First-principles data

antiparallel SnS2/GaSe heterobilayer with AbbA AcB stacking (SnS2 on top), stacking listed bottom to top, anions in uppercase, layers strained to a common in-plane lattice constant by r2SCAN+rVV10 (remark: not checked against measurements) -> energy with respect to the AbbA BaC stacking configuration 71.50 meV per unit cell, vertical separation between the closest atomic planes of neighboring layers 3.866 Å, potential step ΔV (upper minus lower vacuum) -8.2 mV
antiparallel ZrSe2/GaSe heterobilayer with AbbA AcB stacking (ZrSe2 on top), stacking listed bottom to top, anions in uppercase, layers strained to a common in-plane lattice constant by optB86b-vdW (remark: not checked against measurements; sensitive to the choice of valence shells) -> energy with respect to the AbbA BaC stacking configuration 62.16 meV per unit cell, vertical separation between the closest atomic planes of neighboring layers 3.700 Å
antiparallel bilayer of PtSe2 on GaSe midway between AbbA BaC and AbbA CbA stacking, stacking listed bottom to top, anions in uppercase, layers strained to a common in-plane lattice constant by DFT (LDA) (remark: not checked against measurements) -> energy with respect to the AbbA BaC stacking configuration 14.91 meV per unit cell, vertical separation between the closest atomic planes of neighboring layers 3.087 Å, potential step ΔV (upper minus lower vacuum) -173.4 mV
antiparallel bilayer of CdI2-type CaCl2 on InSe in AbbA CbA stacking, stacking listed bottom to top, anions in uppercase, layers strained to a common in-plane lattice constant by rev-vdW-DF2 (remark: not checked against measurements; sensitive to the choice of valence shells) -> energy with respect to the AbbA BaC stacking configuration 3.77 meV per unit cell, vertical separation between the closest atomic planes of neighboring layers 3.047 Å